PBE run on tetragonal ordered Hf0.5Ti0.5N (P4/mmm, no. 123), (1 1 0)-oriented surface, 8.7 Å film (remark: doubtful: it includes the strain energy of another functional's geometry) finished: surface energy = 1.27 J/m2
LDA (VWN) run on Au, (0 0 1)-oriented surface, 22.4 Å film (remark: doubtful: it includes the strain energy of another functional's geometry) finished: surface energy = 1.40 J/m2; vs measured: Au (Fm-3m): mean surface energy = 1.4 J/m² (solid-vapor)